## ScBiAl2O6 in I-42m, at 10 GPa
GLLB-SC results
calculated electronic band gap: 4.98 eV